Computed values

rev-vdW-DF2 run on W6S3O (space group #38) finished: density of electronic states g(E) within roughly 0.2 eV on either side of the Fermi level = 0.737 states/eV per atom
PBEsol run on MoIr2Co (space group Ama2), +3% uniaxial strain along [100] finished: density of electronic states g(E) within roughly 0.2 eV on either side of the Fermi level = 0.745 states/eV per atom, spin polarisation near the Fermi level = 4.57 %, maximum local spin moment = 0.576 μB, strain energy = 17.82 meV atom⁻¹, uniaxial stress (+ tensile, − compressive) = 13.88 GPa
HSE06 run on TiAu4 (space group #87), -1.5% [110] uniaxial strain finished: density of electronic states g(E) within roughly 0.2 eV on either side of the Fermi level = 0.387 states/eV per atom, strain energy = 0.838 meV atom⁻¹, uniaxial stress (+ tensile, − compressive) = -0.987 GPa
optB88-vdW run on RuRh (space group #164), +3% strain along the [11-20] axis, no transverse cell relaxation finished: density of electronic states g(E) within roughly 0.2 eV on either side of the Fermi level = 1.241 states/eV per atom
r²SCAN run on Hf4InAl (space group #65) finished: density of electronic states g(E) within roughly 0.2 eV on either side of the Fermi level = 0.371 states/eV per atom
HSE12s run on Ti5Fe (space group #65) finished: density of electronic states g(E) within roughly 0.2 eV on either side of the Fermi level = 0.695 states/eV per atom
PBEsol run on MnFe3Co3Pt (space group #25), ε_biax = +0.8% in the (010) plane finished: density of electronic states g(E) within roughly 0.2 eV on either side of the Fermi level = 0.884 states/eV per atom, spin polarisation near the Fermi level = -10.08 %, maximum local spin moment = 2.769 μB, strain energy = 1.740 meV atom⁻¹, mean in-plane stress (negative in compression) = 3.031 GPa
vdW-DF run on Hf2Rh3 (space group #71), fixed V2Rh3 cell finished: density of electronic states g(E) within roughly 0.2 eV on either side of the Fermi level = 0.593 states/eV per atom
PBEsol+SOC run on NbCr3Al2C2 (space group #156) (remark: doubtful: the average over energy may be far from the value at the Fermi level itself, and can even change the other way) finished: density of electronic states g(E) within roughly 0.2 eV on either side of the Fermi level = 0.730 states/eV per atom
r²SCAN run on Mo3P2 (space group #127) finished: density of electronic states g(E) within roughly 0.2 eV on either side of the Fermi level = 0.723 states/eV per atom
PBEsol+SOC run on TaTiCoIn (space group #99), fixed HfTiCoIn cell finished: density of electronic states g(E) within roughly 0.2 eV on either side of the Fermi level = 0.939 states/eV per atom, maximum local spin moment = 0.836 μB, largest orbital moment magnitude on any atom = 0.053 μB
LDA run on Nb2SnSSe5 (space group #156) finished: density of electronic states g(E) within roughly 0.2 eV on either side of the Fermi level = 0.540 states/eV per atom